Computed values

crystal; space group; functional; remark; volume per atom [Å^3/atom]
Nb2MnSi2; P4/mbm, tetragonal; PBEsol; not the ground state; 14.4
Hf2Ta3Sb4; Cm, monoclinic; PBEsol; -; 21.5